First-principles data

Task: estimate the r2SCAN+rVV10 with HSE06 band edges result for tetragonal MgF2(101) covered by monoclinic La2Si2O7(001).
Answer: VBO (La2Si2O7 − MgF2) 2.96 eV and CBO (La2Si2O7 − MgF2) 0.282 eV

Task: estimate the r2SCAN+rVV10 result for hexagonal MgB2(0001) deposited on ilmenite-type CaSnO3(0001) (remark: this method failed a lab check: work of separation).
Answer: W_sep 1.58 J/m2

Task: estimate the r2SCAN+rVV10 with HSE06 band edges result for TiSi2(021) (Cmcm) on a rhombohedral Ag3AsSe3(11-20) substrate (remark: this method failed a lab check: a barrier's change between two metals on one substrate).
Answer: Schottky barrier to the conduction band 1.07 eV and Schottky barrier to the valence band 0.280 eV

Task: estimate the r2SCAN+rVV10 result for tetragonal MgF2(101) deposited on tetragonal SnO2(100), fit 3.
Answer: W_sep 1.46 J/m2, closest atomic contact across the interface 1.99 Å and interface dipole -1.14 eV

Q: What does r2SCAN+rVV10 with HSE06 band edges give for orthorhombic perovskite GdGaO3(001) covered by cubic Si(110) (remark: 4f levels left out)?
A: The VBO (Si − GdGaO3) is 2.65 eV and the CBO (Si − GdGaO3) is -2.06 eV.

Q: What does r2SCAN+rVV10 give for hexagonal V2AlC(0001) deposited on orthorhombic Ca2SiO4(100), fit 2 (remark: this method failed a lab check: work of separation)?
A: The W_sep is 0.899 J/m2.

Q: What does r2SCAN with HSE06 band edges give for the TiN/GaP(110) interface (remark: this method failed a lab check: a barrier's change between two contacts on one III–V crystal; this method failed a lab check: a barrier's change between two nitrides or other such compounds on Si or Ge)?
A: The Schottky barrier to the conduction band is 0.934 eV and the Schottky barrier to the valence band is 1.30 eV.

Task: estimate the r2SCAN+rVV10 result for ML ZrS3 on a Ti3C2Cl2 electrode.
Answer: unrelaxed work of adhesion 0.273 J/m2, equilibrium interlayer distance deq 3.34 Å, WF of the contact 4.38 eV and VL shift on addition of the two-dimensional layer 0.428 eV

Task: estimate the r2SCAN+rVV10 result for P63/mmc Mg(0001) on Pnma CaSnO3(100).
Answer: closest atomic contact across the interface 1.93 Å and interface dipole 0.186 eV

Q: What does r2SCAN+rVV10 with HSE06 band edges give for I-42m NiSi3P4(102) on P42/nmc HfO2(100)?
A: The VBO (NiSi3P4 − HfO2) is 4.88 eV and the CBO (NiSi3P4 − HfO2) is -0.516 eV.

Task: estimate the r2SCAN+rVV10 with HSE06 band edges result for rhombohedral SrSn2As2(0001) on a B1 MgO(100) substrate (remark: this method failed a lab check: a barrier's change between two metals on one substrate).
Answer: Schottky barrier to the conduction band 3.92 eV and Schottky barrier to the valence band 2.78 eV

Task: estimate the r2SCAN+rVV10 with HSE06 band edges result for cubic Laves phase LuIr2(110) on a cubic CdS(110) substrate (remark: this method failed a lab check: a barrier's change between two metals on one substrate).
Answer: Schottky barrier to the conduction band 0.363 eV and Schottky barrier to the valence band 1.75 eV

Task: estimate the r2SCAN+rVV10 with HSE06 band edges result for Nowotny–Juza LiZnP(110) covered by cubic GaP(110).
Answer: VBO (GaP − LiZnP) -0.444 eV and CBO (GaP − LiZnP) -0.0837 eV

Task: estimate the r2SCAN+rVV10 with HSE06 band edges result for cubic SrMg(100) on a rhombohedral NaScO2(10-14) substrate (remark: this method failed a lab check: a barrier's change between two metals on one substrate).
Answer: Schottky barrier to the conduction band 1.26 eV and Schottky barrier to the valence band 4.53 eV

Q: What does r2SCAN+rVV10 give for monoclinic Sr2Ru3O10(10-1) deposited on fcc Co(100)?
A: The W_sep is 3.33 J/m2, the closest atomic contact across the interface is 1.87 Å and the junction contact potential is 0.876 eV.

Q: What does HSE06 with r2SCAN's spin-orbit shift give for ZrSe3 on PbI2?
A: The computed energy gap of PbI2 is 2.54 eV and the computed energy gap of ZrSe3 is 1.22 eV.